DFT results

In3Al2N3As2 (space group Cm); PET-OMat-S (machine-learned potential); shear modulus (VRH average) 42.70 GPa; VRH-averaged elastic modulus E 110.6 GPa; νH 0.296; empirical Vickers hardness estimate 6.447 GPa; longitudinal acoustic velocity (polycrystalline average) 5.206 km s⁻¹; S-wave velocity of the polycrystalline material 2.804 km s⁻¹
CoFe (space group No. 164); EAM (force field); shear modulus (VRH average) 68.55 GPa; VRH-averaged elastic modulus E 183.4 GPa; C11 326.7 GPa; C12 137.4 GPa; C13 101.0 GPa; C33 360.8 GPa
TaIrNi₂ (space group No. 123), on the lattice of TaCoNi2; SevenNet-l3i5 (machine-learned potential); shear modulus (VRH average) 94.84 GPa; VRH-averaged elastic modulus E 263.3 GPa; C11 567.8 GPa; C12 498.3 GPa; C13 271.7 GPa; C33 449.4 GPa
Mn3Sn (space group Pm-3m); PET-OMat-S (machine-learned potential) (remark: not the ground state); shear modulus (VRH average) 114.0 GPa; VRH-averaged elastic modulus E 289.2 GPa; C11 312.3 GPa; C12 155.4 GPa; C44 146.5 GPa; νH 0.268
wurtzite SiGe (space group No. 186); MACE-MPA-0 (machine-learned potential); shear modulus (VRH average) 46.44 GPa; VRH-averaged elastic modulus E 116.0 GPa; C11 139.3 GPa; C12 52.51 GPa; C13 35.45 GPa; C33 170.1 GPa
FeCoPt (space group No. 194); MACE-MPA-0 (machine-learned potential); shear modulus (VRH average) 99.62 GPa; VRH-averaged elastic modulus E 257.9 GPa; C11 344.4 GPa; C12 135.5 GPa; C13 114.6 GPa; C33 471.6 GPa
HfRuGe (space group No. 187); PET-OMAD-S (machine-learned potential); shear modulus (VRH average) 61.96 GPa; VRH-averaged elastic modulus E 166.7 GPa; C11 309.3 GPa; C12 199.4 GPa; C13 93.10 GPa; C33 261.7 GPa
Ta₂MoGa₂ (space group No. 127); PET-OMAD-S (machine-learned potential); shear modulus (VRH average) 102.2 GPa; VRH-averaged elastic modulus E 261.2 GPa; C11 292.9 GPa; C12 179.3 GPa; C13 132.6 GPa; C33 291.2 GPa
VCu₃ (space group No. 225); PET-OMat-S (machine-learned potential); shear modulus (VRH average) 51.27 GPa; VRH-averaged elastic modulus E 138.8 GPa; C11 275.8 GPa; C12 48.45 GPa; C13 148.6 GPa; C33 176.5 GPa
Cd₃Hg₃Se₅Te (space group No. 156); MACE-MPA-0 (machine-learned potential); shear modulus (VRH average) 13.25 GPa; VRH-averaged elastic modulus E 35.66 GPa; C11 61.10 GPa; C12 29.67 GPa; C13 25.06 GPa; C33 63.82 GPa
AgZn₂InSe₄ (space group No. 6); r2SCAN meta-GGA; shear modulus (VRH average) 18.23 GPa; VRH-averaged elastic modulus E 49.31 GPa; νH 0.352; longitudinal acoustic velocity (polycrystalline average) 3.813 km s⁻¹; S-wave velocity of the polycrystalline material 1.821 km s⁻¹; Debye temperature from elastic constants 207.8 K
Zn3Al2O6 (space group R3m); rigid-ion Morse (force field); shear modulus (VRH average) 39.92 GPa; VRH-averaged elastic modulus E 112.2 GPa; C11 252.6 GPa; C12 205.4 GPa; C13 134.0 GPa; C33 319.1 GPa